Computed values

gaseous SiF3(dmp) (name: (3-dimethylaminopropyl)trifluorosilane) was studied in binary-encounter-Bethe (BEB) theory on Hartree-Fock orbitals with an ωB97M-V threshold (remark: this method missed its lab check), where its peak value of the total electron ionisation cross-section Q$_{ion}$ equals 18.9 Å².

the aqueous etch step in which water breaks the Ge-O bond of Ge(OH)$_{3}$-OSiH$_{3}$ (cluster model for SiGe oxide) (1 further explicit water, in pure water, an alternative to the lowest path found, associative path) was studied in r²SCAN-D4/SMD//B3LYP-D4 (remark: this method missed its lab check), where its effective activation Gibbs energy at 25 °C (maximum rise above the lowest preceding minimum, reactants included) equals 62.7 kJ/mol.

Within LAK on r²SCAN geometries, Y-substituted cubic SrTiO$_{3}$ (Pm-3m) ([Y] = 6.2×10²⁰ cm⁻³, 3.7% of Sr sites) (periodic array of neutral dopants, at the undoped r2SCAN lattice, no spin-orbit coupling) (remark: not checked against measurements; forms that distort the whole host were lower) is found to have an ε$_{F}$ − ε$_{c}$ for rigid undoped-host bands at matched electron concentration of 0.108 eV and a DOS at the Fermi level in the rigid-band approximation (undoped host, same electron density) of 9.5e+21 per eV per cm³.

Within LAK on r²SCAN geometries, an O atom (bonded to 2 In, 1 Ga and 1 Zn; 3.16 Å from the defect) at an O vacancy (charge +2; the missing O was bonded to 2 In and 2 Zn; nearest metals Zn at 2.2 Å, In at 2.5 Å, Zn at 2.6 Å, In at 2.7 Å and Zn at 3.6 Å) in non-crystalline In–Ga–Zn oxide with [In]:[Ga]:[Zn] = 3:1:1 (remark: such values missed their lab check; a learned potential made the glass) is found to have a ¹⁷O NMR quadrupolar coupling parameter C_Q of 2.67 MHz.

Within ωB97M-V/C-PCM//B3LYP-D4, hydrolytic cleavage of the silicon–oxygen bond of the SiO$_{2}$ model compound Si(OH)$_{3}$-OSiH$_{3}$ facilitated by aqueous H$_{3}$PO$_{4}$ (3 further explicit waters, etchant at 1 mol/L, associative path) (remark: this method missed its lab check) is found to have a relative Gibbs energy of intermediate 3 (adduct, 25 °C, separated reactants = 0) of 65.1 kJ/mol.

Within harmonic transition-state theory on optB88-vdW//rev-vdW-DF2, the reaction Al(CH3)F2* → Al(CH3)F* + F* on Pt(111) (remark: the same calculation in rev-vdW-DF2 missed its lab check on barriers; a bond is so stretched that an adsorbate may be little more than its pieces) is found to have a base-10 logarithm of the forward reaction rate constant in s⁻¹ at 200 °C of -3.3, a base-10 logarithm of the forward reaction rate constant in s⁻¹ at 300 °C of -0.4, a base-10 logarithm of the forward reaction rate constant in s⁻¹ at 400 °C of 1.6 and a log10 of the reverse rate constant in s⁻¹ at 300 °C, per site at unit coverages of 13.1.

Within HSE06+D3(BJ)//r²SCAN+rVV10, Mn_4 on fully CH$_{3}$-terminated Si(111) (one CH$_{3}$ on each top Si atom) (lowest form found, unreacted with the surface) (remark: the same calculation in r2SCAN+rVV10 missed its lab check; another search's cluster is lower in this method; rests on an intact structure that is metastable against reacting with the surface) is found to have an average energy per atom needed to remove all atoms of the cluster from the surface to vacuum as free atoms of 0.84 eV.

Within r²SCAN on HSE06 geometries, the La-Ti pair (La$_{\mathrm{Zr}}$–Ti$_{\mathrm{Zr}}$) in monoclinic ZrO$_{2}$ (charge 0, spin 1/2, about C1 symmetry, nucleus: O with 1 O at 2.16 Å and 3 Zr at 2.16 to 2.20 Å, with the most spin) (remark: a lower, rearranged state exists; in a test radical the isotropic part was over 25% off the all-electron value) is found to have a ¹⁷O A$_{iso}$ of -94.9 MHz and an anisotropic part b of the ¹⁷O hyperfine interaction (A∥ = a$_{iso}$ + 2b) of -94.6 MHz.

The reaction O-W(NtBu)2(NMe2)* + NH2 → O-W(NtBu)2(NMeCH2)* + NH3 (hydrogen abstraction by a radical; following O-H* + W(NtBu)2(NMe2)2 → O-W(NtBu)2(NMe2)* + HNMe2; the grafted W is bonded to one O of the surface) on α-cristobalite SiO$_{2}$(101) at a hydroxyl coverage of 4.9 nm⁻² (one OH per silanol Si) (1.63 nm² cell) was studied in r²SCAN+rVV10 (remark: not checked against measurements), where its overall reaction energy ΔE (isolated reactants → isolated products) equals -0.81 eV, its ΔE (separated reactants → adsorbed products, before desorption) equals -1.01 eV and its volatile by-product desorption energy equals 0.20 eV.

Within binary-encounter-Bethe (BEB) theory on Hartree-Fock orbitals with an ωB97M-V threshold, gaseous SiOBr2 (name: dibromooxosilicon) (remark: this method missed its lab check) is found to have a peak value of the total electron ionisation cross-section Q$_{ion}$ of 10.9 Å².

Within GGA-PBEsol, Rh in Fm-3m (under a constant hydrostatic pressure of 4 GPa, in tension along [111], other stresses relaxed, stress and strain counted from the hydrostatic state) (remark: past the first instability in r2SCAN) is found to have a tensile stress (true) at 10% extension of 36.8 GPa, a tensile stress (true) at 12.5% extension of 41.0 GPa, a tensile stress (true) at 15% extension of 43.8 GPa, a tensile stress (true) at 17.5% extension of 45.5 GPa, a tensile stress (true) at 20% extension of 46.4 GPa and a tensile stress (true) at 22.5% extension of 46.5 GPa.

Within ωB97M-V/SMD//B3LYP-D4 with no outer waters, the aqueous conversion of [GaF3(OH)(H2O)]⁻ (trigonal bipyramidal, singlet) to [GaF3(OH)(H2O)2]⁻ (octahedral, singlet) (balanced by liquid water) (remark: not checked against measurements) is found to have a standard free energy change ΔG° at 25 °C of 22.3 kJ/mol.

Within PBEsol ΔSCF on r²SCAN+rVV10 geometries, a Cl atom (bonded to Nb; Cl-Nb 2.28 Å; one of 2 alike) of intact adsorbed NbCl5 on 0.25 ML O(fcc)/Ir(111)-(2×2) (coverage 0.98 per nm²) (remark: its lab check passed, but had no case like this; partly dissociated, with a bond stretched by over 18%; at best metastable, as a reacted form is lower; a bond of the surface opens) is found to have a Cl 2p3/2 binding energy (referenced to the Fermi level, calibrated to one measured line) of 197.99 eV.

Within r²SCAN on HSE06 geometries, the N-Ta pair (N$_{\mathrm{O}}$–Ta$_{\mathrm{Hf}}$) in HfZrO$_{4}$ in Pc (polar orthorhombic phase, Hf and Zr in alternate (001) planes, charge -1, spin 1/2, on the O site with 2 Hf and 2 Zr at a mean 2.19 Å, about C1 symmetry, nucleus: Zr with 7 O at 2.04 to 2.25 Å, 3.46 Å from the atom with the most spin) (remark: hardly checked against measurements for such a metal; the isotropic part lacks core polarization; in a test radical the isotropic part was over 25% off the all-electron value) is found to have a ⁹¹Zr anisotropic hyperfine coupling constant b (A∥ = a + 2b) of 0.71 MHz.

The recoil ejection of Mo from the surface of clean Mo(100) surface after addition of 1.3 S/nm² (kick along the outward normal to the Mo atom, which has 9 Mo-Mo and 1 Mo-S bonds to the surface and lies 1.42 Å below the highest atom, 0.79 nm² cell at 0 K, one trajectory after a recoil of 7.485 eV) was studied in r²SCAN molecular dynamics, where its local magnetic moment in the atomic spheres of the Mo at 160.99 fs equals 4.48 Bohr magnetons and its local magnetic moment in the atomic spheres of the Mo at 207.7 fs equals 4.53 Bohr magnetons.

cubic SrTiO3 (Pm-3m) with Sn on 6.25% of the Ti sites (1.0×10²¹ cm⁻³) (periodic array of neutral dopants, at the undoped r2SCAN lattice, no spin-orbit coupling) was studied in TASK on r²SCAN geometries (remark: not checked against measurements; forms that distort the whole host were lower), where its Ω$_{cell}$ × rms electron–dopant matrix element M$_{kk}$′ for k and k′ 0.80 Å⁻¹ apart at 0.09 eV from the band edge equals 120 eV Å³.